crystal  space group  method  formation energy [eV/atom]
BaGe2  P-3m1, trigonal  DFT (r2SCAN)  -0.60
Pb17Hg24Se11  Amm2, orthorhombic  DFT (r2SCAN)  -0.26